Calculated properties

Within DFT-PBEsol, Sc2TaNbO8 (P-1, #2) (remark: doubtful: the cell and its end members may not have kept one structure) is found to have an energy relative to the composition-weighted average of ScTaO4 and ScNbO4 in their P21/c forms of 0.141 meV per atom.